{"formula": "As5P3", "sg": "P3m1, no. 156", "case": "uniaxially strained by +3% along [11-20], zero transverse strain", "xc": "r2SCAN+D3(BJ)", "mean distance to the nearest neighbour [Å]": 2.389, "shortest distance from As to its first shell of neighbours [Å]": 2.368, "longest distance from As to its first shell of neighbours [Å]": 2.494}
{"formula": "PbSn", "sg": "R-3m, no. 166", "case": "uniaxially strained by -3% along [1-100], zero transverse strain", "xc": "DFT (r2SCAN)", "mean distance to the nearest neighbour [Å]": 2.875, "shortest distance from Sn to its first shell of neighbours [Å]": 2.825, "longest distance from Sn to its first shell of neighbours [Å]": 2.906}
{"formula": "BaP", "sg": "P-62m", "case": "on the lattice of CaP", "xc": "DFT (r2SCAN)", "mean distance to the nearest neighbour [Å]": 2.537, "mean distance from the Ba site to its 6 nearest neighbours [Å]": 2.957}
{"formula": "TiGe", "sg": "P-6m2, no. 187", "case": "in the unit cell of SnGe", "xc": "DFT (r2SCAN)", "mean distance to the nearest neighbour [Å]": 2.523, "mean distance from the Ti site to its 4 nearest neighbours [Å]": 2.611}
{"formula": "Ga3Al2BP6", "sg": "P3m1", "case": "on the lattice of Ga3Al2BAs6", "xc": "hybrid DFT (HSE06)", "mean distance to the nearest neighbour [Å]": 2.345, "mean distance from the P site to its first shell of neighbours [Å]": 2.403}
{"formula": "Tl4SbBi3", "sg": "P-43m", "case": "on the lattice of In4SbBi3", "xc": "DFT (r2SCAN)", "mean distance to the nearest neighbour [Å]": 2.883, "mean distance from the Tl site to its 4 nearest neighbours [Å]": 2.904}
{"formula": "Ge2ZrTiO8", "sg": "Imm2, no. 44", "case": "in the unit cell of Hf2ZrTiO8", "xc": "hybrid DFT (HSE06)", "mean distance to the nearest neighbour [Å]": 1.971, "mean distance from the Ge site to its 6 nearest neighbours [Å]": 2.011}
{"formula": "Y3Sc2Ga2N7", "sg": "R-3m, no. 166", "case": "in the unit cell of Y3Sc2Al2N7", "xc": "DFT (r2SCAN)", "mean distance to the nearest neighbour [Å]": 2.265, "mean distance from the Ga site to its 6 nearest neighbours [Å]": 2.198}
{"formula": "Ga2Al2PAs3", "sg": "Fmm2, no. 42", "case": "+1.5% (001) biaxial strain, out-of-plane dimension fixed", "xc": "DFT (r2SCAN)", "mean distance to the nearest neighbour [Å]": 2.431, "shortest distance from P to its first shell of neighbours [Å]": 2.403, "longest distance from P to its first shell of neighbours [Å]": 2.408}
{"formula": "orthorhombic InVO4", "case": "+0.75% [010]/[001] shear strain", "xc": "hybrid DFT (HSE06)", "mean distance to the nearest neighbour [Å]": 1.766, "shortest distance from O to its first shell of neighbours [Å]": 1.642, "longest distance from O to its first shell of neighbours [Å]": 1.766}
{"formula": "TiPtPdZn", "sg": "I-4m2", "case": "on the lattice of ScPtPdZn", "xc": "DFT (r2SCAN)", "mean distance to the nearest neighbour [Å]": 2.761, "mean distance from the Ti site to its 12 nearest neighbours [Å]": 2.813}
{"formula": "Cd3Zn3S2Te4", "sg": "P3m1", "case": "+1.12% shear strain between [1-100] and [0001]", "xc": "hybrid DFT (HSE06)", "mean distance to the nearest neighbour [Å]": 2.590, "shortest distance from Cd to its first shell of neighbours [Å]": 2.532, "longest distance from Cd to its first shell of neighbours [Å]": 2.839}
{"formula": "Ca2PdNiZn", "sg": "Imm2", "case": "+3% biaxial strain in the (001) plane, other dimensions held", "xc": "DFT (r2SCAN)", "mean distance to the nearest neighbour [Å]": 2.738, "shortest distance from Pd to its first shell of neighbours [Å]": 2.637, "longest distance from Pd to its first shell of neighbours [Å]": 3.098}
{"formula": "TaSi2", "sg": "Cmcm, no. 63", "case": "in the unit cell of HfSi2", "xc": "DFT (r2SCAN)", "mean distance to the nearest neighbour [Å]": 2.583, "mean distance from the Ta site to its 10 nearest neighbours [Å]": 2.781}
{"formula": "AlN", "sg": "P42/mnm, no. 136", "case": "+2% (110) biaxial strain, out-of-plane dimension fixed", "xc": "DFT (r2SCAN)", "mean distance to the nearest neighbour [Å]": 1.891, "shortest distance from N to its first shell of neighbours [Å]": 1.885, "longest distance from N to its first shell of neighbours [Å]": 1.934}
{"formula": "Pb2FeWO6", "sg": "Fm-3m, no. 225", "case": "in the unit cell of Ba2FeWO6", "xc": "DFT (r2SCAN)", "mean distance to the nearest neighbour [Å]": 2.147, "mean distance from the Pb site to its 12 nearest neighbours [Å]": 2.862}